Computed values

Formula, Space group, System, Functional, Remark, E_form (EF at midgap) [eV], Stable charge state q at midgap EF [e]
distorted-rutile NbO2, No. 88, "H_O defect, Wyckoff position 16f, coordinated by 3 Nb at 2.04 Å on average, all Δμ = 0", rev-vdW-DF2 with HSE06 band edges, a lower state may be missing; not checked against measurements, 4.39, 1